formula & space group & theory & remark & result \\
\hline
CaAg$_{2}$CoF$_{6}$ & P2$_{1}$/c & r2SCAN+U and HSE06 & - & electronic dielectric constant 2.52; ionic permittivity 5.71; index of refraction 1.59; optical birefringence 0.009; below-bandgap Fresnel reflectance 0.052; electronic contribution to the polarizability 11.1 Å³ per formula unit \\
gold(I) sulfide (Au$_{2}$S) & Pn-3m & r²SCAN & - & electronic dielectric constant 6.76; ionic permittivity 0.13; index of refraction 2.60; optical birefringence 0.000; below-bandgap Fresnel reflectance 0.198; electronic contribution to the polarizability 11.6 Å³ per formula unit \\
Bi$_{4}$CrS$_{7}$ & C2/m & HSE & - & electronic dielectric constant 11.3; index of refraction 3.36; optical birefringence 0.670; below-bandgap Fresnel reflectance 0.292; electronic contribution to the polarizability 54.4 Å³ per formula unit \\
Tb2O2Te & I4/mmm & HSE & - & electronic dielectric constant 6.16; index of refraction 2.48; optical birefringence 0.299; below-bandgap Fresnel reflectance 0.181; electronic contribution to the polarizability 14.6 Å³ per formula unit \\
Ba$_{2}$Ni$_{7}$F$_{18}$ & P-1 & HSE & - & electronic dielectric constant 2.44; index of refraction 1.56; optical birefringence 0.020; below-bandgap Fresnel reflectance 0.048; electronic contribution to the polarizability 25.8 Å³ per formula unit \\
CrB$_{2}$O$_{6}$ & Ibam & HSE & - & electronic dielectric constant 3.80; index of refraction 1.95; optical birefringence 0.382; below-bandgap Fresnel reflectance 0.104; electronic contribution to the polarizability 11.0 Å³ per formula unit \\
Ba$_{3}$SnO$_{4}$ & Pmn2$_{1}$ & HSE & - & electronic dielectric constant 4.34; index of refraction 2.08; optical birefringence 0.120; below-bandgap Fresnel reflectance 0.123; electronic contribution to the polarizability 20.4 Å³ per formula unit \\
BaPtO3 & P63mc & r²SCAN & - & electronic dielectric constant 4.69; ionic permittivity 8.25; index of refraction 2.17; optical birefringence 0.553; below-bandgap Fresnel reflectance 0.136; electronic contribution to the polarizability 10.3 Å³ per formula unit \\
NH$_{4}$K$_{5}$Zn$_{4}$Sn$_{5}$S$_{17}$ & I-4m2 & r2SCAN and r2SCAN+rVV10 & has imaginary modes & electronic dielectric constant 3.98; index of refraction 2.00; optical birefringence 0.100; below-bandgap Fresnel reflectance 0.110; electronic contribution to the polarizability 106 Å³ per formula unit; highest polar longitudinal optical phonon frequency 3437 cm^-1 \\
Sr$_{2}$GaNbO$_{6}$ & I4/m & r²SCAN & - & electronic dielectric constant 4.40; ionic permittivity 25.4; index of refraction 2.10; optical birefringence 0.008; below-bandgap Fresnel reflectance 0.125; electronic contribution to the polarizability 15.5 Å³ per formula unit \\
KAl(BH$_{4}$)$_{4}$ & Fddd & HSE & - & electronic dielectric constant 2.33; index of refraction 1.52; optical birefringence 0.069; below-bandgap Fresnel reflectance 0.043; electronic contribution to the polarizability 15.8 Å³ per formula unit \\
Ba$_{2}$CrNbO$_{6}$ & P6$_{3}$/mmc & r2SCAN+U and PBEsol+U & - & electronic dielectric constant 5.79; ionic permittivity 27.6; index of refraction 2.41; optical birefringence 0.055; below-bandgap Fresnel reflectance 0.171; electronic contribution to the polarizability 19.8 Å³ per formula unit \\
double perovskite La$_{2}$NiPtO$_{6}$ & - & r2SCAN+U and HSE06 & - & electronic dielectric constant 5.34; ionic permittivity 12.8; index of refraction 2.31; optical birefringence 0.028; below-bandgap Fresnel reflectance 0.157; electronic contribution to the polarizability 17.6 Å³ per formula unit \\
CsGdCdSe$_{3}$ & Cmcm & HSE & - & electronic dielectric constant 5.01; index of refraction 2.24; optical birefringence 0.306; below-bandgap Fresnel reflectance 0.146; electronic contribution to the polarizability 25.7 Å³ per formula unit \\
Mg3(AsO4)2 & P21/c & HSE & - & electronic dielectric constant 2.55; index of refraction 1.60; optical birefringence 0.037; below-bandgap Fresnel reflectance 0.053; electronic contribution to the polarizability 14.0 Å³ per formula unit \\
Cu$_{3}$In$_{2}$(PO$_{4}$)$_{4}$ & P2$_{1}$/c & HSE & - & electronic dielectric constant 3.04; index of refraction 1.74; optical birefringence 0.057; below-bandgap Fresnel reflectance 0.074; electronic contribution to the polarizability 28.7 Å³ per formula unit \\